DFT-PBE predicts that the (100) surface of TiVGeSi3 (C2) (6.3 Å film) has a N(E) within ~0.2 eV of EF of 0.711 states/eV per atom.

rev-vdW-DF2 gives a (001) film of Ta2NbGe6 (about 14 Å thick ({0001} on the underlying hexagonal axes), with Ti for the outermost Ta) a N(E) within ~0.2 eV of EF of 0.699 states/eV per atom.

DFT-PBE predicts that a Hg dopant on a Li site (Hg_Li) in LiSnCl3 (R3c) (1 in 6) has an energy of substitution of 3.52 eV.

MS2 predicts that the (001) surface of orthorhombic MnP (Pnma) (5.8 Å film) (remark: doubtful: it includes the strain energy of another functional's geometry) has a surface energy per unit area of 1.97 J m-2.